[r²SCAN+rVV10] CsC6 in R-3m: magnetic moment = 0.00 Bohr magnetons per atom
[r²SCAN+rVV10] BaSrPt in F-43m: magnetic moment = 0.00 Bohr magnetons per atom
[r²SCAN+rVV10] YAcS3 in Pnma: magnetic moment = 0.00 Bohr magnetons per atom
[r²SCAN] BaRh2GeSi in I4mm: magnetic moment = 0.00 Bohr magnetons per atom
[r²SCAN+rVV10] AcRh3B in Pm-3m (remark: the magnetic order is undecided): magnetic moment = 0.12 Bohr magnetons per atom
[r²SCAN] HgBe12S13 in R3: magnetic moment = 0.00 Bohr magnetons per atom
[r²SCAN+rVV10] AlHF2 in P-1: magnetic moment = 0.00 Bohr magnetons per atom
[r²SCAN] RbGaF4 in Pmmn: magnetic moment = 0.00 Bohr magnetons per atom
[r²SCAN+rVV10] boron nitride (BN) in Fmm2: magnetic moment = 0.00 Bohr magnetons per atom
[r²SCAN] Ti2Ag2O in P-3m1: magnetic moment = 0.00 Bohr magnetons per atom
[r²SCAN+rVV10] cubic perovskite AgZnF3: magnetic moment = 0.00 Bohr magnetons per atom
[r²SCAN] Ca5Pd2Sb in I4/mcm: magnetic moment = 0.00 Bohr magnetons per atom
[r²SCAN+D4] tungsten(VI) dichloride dioxide (WO2Cl2) in Pmc2_1: magnetic moment = 0.00 Bohr magnetons per atom
[r²SCAN] WReB6 in R3m: magnetic moment = 0.00 Bohr magnetons per atom
[r²SCAN] antifluorite potassium sulphide: magnetic moment = 0.00 Bohr magnetons per atom
[r²SCAN] Ag3SBr in R-3c: magnetic moment = 0.00 Bohr magnetons per atom
[r²SCAN] Pb4Ta2O9 in P3: magnetic moment = 0.00 Bohr magnetons per atom
[r²SCAN] perovskite SmRhO3 (remark: 4f moments left out): magnetic moment = 0.00 Bohr magnetons per atom
[r²SCAN+rVV10] ordered Na2Mg0.5Hg0.5F4 in P-1: magnetic moment = 0.00 Bohr magnetons per atom
[r²SCAN] Co2PtCu in R-3m (remark: the magnetic order is undecided): magnetic moment = 1.02 Bohr magnetons per atom
[r²SCAN] Li2PO2N in Aem2: magnetic moment = 0.00 Bohr magnetons per atom
[r²SCAN+rVV10] KTaN2 in P4/nmm: magnetic moment = 0.00 Bohr magnetons per atom
[r²SCAN+rVV10] ZrGeSb in I4/mmm: magnetic moment = 0.00 Bohr magnetons per atom
[r²SCAN] Ba2SrYPd4 in Pmm2: magnetic moment = 0.00 Bohr magnetons per atom
[r²SCAN] AcTe in Fm-3m: magnetic moment = 0.00 Bohr magnetons per atom
[r²SCAN+rVV10] V2Mo2O11 in Imm2: magnetic moment = 0.00 Bohr magnetons per atom
[PBE] YRe2 in Fd-3m: magnetic moment = 0.00 Bohr magnetons per atom
[r²SCAN] ThV2Al20 in Fd-3m: magnetic moment = 0.00 Bohr magnetons per atom
[r²SCAN] Ra2PdAu in P21/m: magnetic moment = 0.00 Bohr magnetons per atom
[r²SCAN+rVV10] Tl3InCl4 in Pm-3m: magnetic moment = 0.00 Bohr magnetons per atom
[r²SCAN+rVV10] NaLu2Os in Fm-3m: magnetic moment = 0.00 Bohr magnetons per atom
[r²SCAN] LaPtGe in Pmmn: magnetic moment = 0.00 Bohr magnetons per atom